Calculated properties

crystal & symmetry & system & functional & calculated smallest direct gap [eV] \\
\hline
S$_{3}$SeSnZr & P3m1 & - & HSE06@PBE & 2.204 \\
AsIMg$_{2}$ & R3m & +3% (0001) biaxial strain & HSE06@PBE & 1.424 \\